Simulation summary

| formula | theory | remark | result |
|---|---|---|---|
| monoclinic Nb$_{6}$C$_{5}$ (11$\bar{1}$)/tetragonal AlInAs$_{2}$ (100) [zincblende (110)] junction | r²SCAN+rVV10 | this method failed a lab check: work of separation | W$_{sep}$ 1.99 J/m^2 |
| orthorhombic Y$_{3}$GaO$_{6}$ (110) on tetragonal BaO$_{2}$ (110) | r²SCAN+rVV10 with HSE06 band edges | - | valence band offset ΔE$_{v}$ (positive if lower in BaO$_{2}$) -0.95 eV; conduction band offset ΔE$_{c}$ (positive if lower in BaO$_{2}$) 0.63 eV |
| orthorhombic LaAsTe (100) on hexagonal CuI (10$\bar{1}$0) | r²SCAN+rVV10 with HSE06 band edges | - | valence band offset ΔE$_{v}$ (positive if lower in CuI) 1.34 eV; conduction band offset ΔE$_{c}$ (positive if lower in CuI) -0.80 eV |
| Pbam Y4C5(110) on P63mc CdSe(11-20) | r²SCAN+rVV10 with HSE06 band edges | this method failed a lab check: a barrier's change between two metals on one substrate | n-type barrier height -0.27 eV; p-type barrier height 1.73 eV |
| Pmc21 AlInN2(100) [wurtzite (11-20)] on F-43m SiGe(110) | r²SCAN+rVV10 with HSE06 band edges | - | valence band offset ΔE$_{v}$ (positive if lower in SiGe) -1.62 eV; conduction band offset ΔE$_{c}$ (positive if lower in SiGe) -0.12 eV |
| monoclinic MgWO$_{4}$ (110) on tetragonal InGaAs$_{2}$ (100) [zincblende (110)] | r²SCAN+rVV10 with HSE06 band edges | - | valence band offset ΔE$_{v}$ (positive if lower in InGaAs$_{2}$) -3.48 eV; conduction band offset ΔE$_{c}$ (positive if lower in InGaAs$_{2}$) 0.77 eV |
| cubic CoSi (110)/rhombohedral RbErS$_{2}$ (10$\bar{1}$4) junction | r²SCAN+rVV10 | this method failed a lab check: work of separation | W$_{sep}$ 0.73 J/m^2 |
| GaP/Al$_{0.8125}$Ga$_{0.1875}$As$_{0.25}$P$_{0.75}$ interface (substrate: GaP(001)) | HSE06+SOC | - | conduction band offset ΔE$_{c}$ (positive if lower in GaP) -0.488 eV; valence band offset ΔE$_{v}$ (positive if lower in Al$_{0.8125}$Ga$_{0.1875}$As$_{0.25}$P$_{0.75}$) 0.252 eV; computed energy gap of GaP 2.218 eV; computed energy gap of Al$_{0.8125}$Ga$_{0.1875}$As$_{0.25}$P$_{0.75}$ 1.982 eV |